| Formula | Space group | System | Method | Remark | Result |
|---|---|---|---|---|---|
| ZrNi4Cu | F-43m | neutral Cu-on-Zr antisite, 24-atom cell | BLYP | - | density of states within about 0.4 eV of the Fermi level 0.900 states/eV per atom |
| CsBrF$_2$ | P6$_3$/mmc | - | DFT-r2SCAN | - | volume 31.0 Å³ per atom |
| (1 0 0)-oriented Cu$_2$PrSi$_2$ surface | I4/mmm | t$_{film}$ = 6.0 Å | MACE-MPA-0 (machine-learned potential) | - | surface energy 1.38 J/m² |
| InCu$_2$Pd | P4/mmm | Cu-site Fe, 1-in-16 replacement | DFT-HSE06 | - | density of states within about 0.4 eV of the Fermi level 0.295 states/eV per atom; spin polarisation near the Fermi level -1.40 %; net spin moment of the cell 3.048 μB; largest spin moment on one atom 3.455 μB |
| (11$\bar{2}$0)-oriented CaHSBr surface | P6$_3$mc | t$_{film}$ = 6.5 Å | DFT-HSE06 | - | theoretical smallest direct gap 4.862 eV |
| (0 1 0)-oriented NiPtCo$_4$Fe$_4$ surface | Amm2 | t$_{film}$ = 7.2 Å | DFT-PBEsol | - | surface energy 2.75 J/m² |
| CuPt$_2$Co$_4$ | R$\bar{3}$m | - | DFT-PBEsol | - | density of states within about 0.2 eV of the Fermi level 0.970 states/eV per atom; spin polarisation near the Fermi level -65.66 %; shear modulus (Hill average) 112.3 GPa; Young's modulus (Hill average) 290.2 GPa; elastic constant C11 432.6 GPa; elastic constant C12 162.4 GPa |
| Al$_{11}$MnLa | P$\bar{1}$ | Al-site Hg (next to 10 Al), 1-in-22 replacement | DFT-r2SCAN | - | density of states within about 0.4 eV of the Fermi level 0.436 states/eV per atom |
| Zn4SnGeO8 | C2/m | neutral Sn-on-Zn antisite (6-fold site), 28-atom cell | DFT (LDA) | - | theoretical widest gap near the Fermi level 0.231 eV; theoretical gap between filled and empty levels 0.214 eV |
| Ca2YCu4Ge4 | C2/m | La substituting for Ca, 1 in 6 | HSE12s | - | density of states within about 0.4 eV of the Fermi level 0.328 states/eV per atom |
| Ti2Nb2CN3 | C2/m | - | PET-OMat-S (machine-learned potential) | - | shear modulus (Hill average) 139.0 GPa; Young's modulus (Hill average) 354.3 GPa; Poisson's ratio (Hill average) 0.275; longitudinal speed of sound in a polycrystal 8.222 km/s; transverse speed of sound in a polycrystal 4.584 km/s; elastic Debye temperature 693.3 K |
| ordered Cs$_{0.5}$Rb$_{0.5}$BrF$_6$ | R$\bar{3}$m | - | DFT-HSE06 | doubtful | mean electron mass 2.99 electron masses |
| (1 0 0)-oriented AlHg$_2$KS$_4$ surface | I222 | t$_{film}$ = 12.8 Å | DFT-HSE06 | - | theoretical smallest direct gap 3.161 eV |
| Ni$_3$CuTi$_{12}$ | I4/mmm | - | PET-OMat-S (machine-learned potential) | - | shear modulus (Hill average) 46.50 GPa; Young's modulus (Hill average) 123.7 GPa; highest zone-centre vibration of the computed cell 281.3 cm⁻¹; energy of mixing from Ti3Cu and Ti3Ni in the P4/mmm structure 8.522 meV/atom; Poisson's ratio (Hill average) 0.331; longitudinal speed of sound in a polycrystal 5.785 km/s |
| ordered Hf$_{0.5}$Ti$_{2.5}$VN$_2$ | Pm | neutral N interstitial, calculated in a cell of 36 atoms | DFT-r2SCAN | - | density of states within about 0.4 eV of the Fermi level 0.519 states/eV per atom |
| Hf2ZrTaS8 | C2/m | - | rVV10 | without LO-TO splitting | top optical phonon 334 cm⁻¹ |
| In$_2$ZnZr$_3$ | P4/mmm | - | DFT-PBEsol | - | elastic constant C33 151.4 GPa; elastic constant C44 80.49 GPa; Poisson's ratio (Hill average) 0.293; longitudinal speed of sound in a polycrystal 4.721 km/s; transverse speed of sound in a polycrystal 2.553 km/s; elastic Debye temperature 312.3 K |
| (1 1 0)-oriented AlCoIrMn surface | F$\bar{4}$3m | t$_{film}$ = 8.3 Å | DFT-HSE06 | - | net moment 1.39 μB per atom |
| (1 0 0)-oriented Bi$_2$Ca$_3$NaH surface | Immm | t$_{film}$ = 6.9 Å | DFT (LDA) | doubtful: it includes the strain energy of another functional's geometry | surface energy 0.99 J/m² |
| TiZr$_2$Se$_6$ | - | 2D sheet | HISS | - | theoretical widest gap near the Fermi level 1.250 eV; theoretical gap between filled and empty levels 1.250 eV |
| (0 1 0)-oriented W$_2$VSi$_6$ surface | Immm | t$_{film}$ = 3.9 Å | r²SCAN+rVV10 | - | density of states within about 0.2 eV of the Fermi level 0.960 states/eV per atom; spin polarisation near the Fermi level 12.33 %; largest spin moment on one atom 1.423 μB |
| Pb₃SSeTe | C2/m, No. 12 | P_S center, 1 in 6 | optPBE-vdW | doubtful: it includes the strain energy of another functional's geometry | substitution energy 1.99 eV |
| Al$_6$GaP$_4$As$_3$ | R3m | neutral As-site vacancy (site 2 of 3), relative to the pure elements, supercell of 42 atoms | DFT-PBEsol | - | defect formation energy 3.75 eV |
| FeOsBaO$_6$ | P312 | neutral O-site vacancy, calculated in a cell of 27 atoms | r²SCAN+rVV10 | doubtful: the cells may be in different spin or electronic states, so their differences needn't come from the stated change | density of states within about 0.4 eV of the Fermi level 0.271 states/eV per atom; spin polarisation near the Fermi level -25.19 %; net spin moment of the cell 12 μB |